First-principles data

4H-CSi in P6$_{3}$mc, Ta at an interstitial site (Ta$_{\mathrm{i}}$), 4H polytype, charge +2, spin 1/2, about Cs symmetry, nucleus: C with 4 Si at 1.88 to 1.89 Å, 4.61 Å from the atom with the most spin, mean of 2 alike / PBEsol on HSE06 geometries / isotropic ¹³C hyperfine coupling a 8.78 MHz / axial ¹³C hyperfine coupling b (A∥ = a + 2b) 0.79 MHz / net spin on the atom (in its Voronoi cell) 0.009 electrons
diamond (C), substitutional vanadium, charge 0, spin 1/2, about D2d symmetry, nucleus: C with 4 C at 1.50 to 1.56 Å, 2.58 Å from the atom with the most spin, mean of 8 alike / PBEsol on HSE06 geometries (remark: not a gapped ground state in this method) / isotropic ¹³C hyperfine coupling a 24.1 MHz / axial ¹³C hyperfine coupling b (A∥ = a + 2b) 1.67 MHz / net spin on the atom (in its Voronoi cell) 0.011 electrons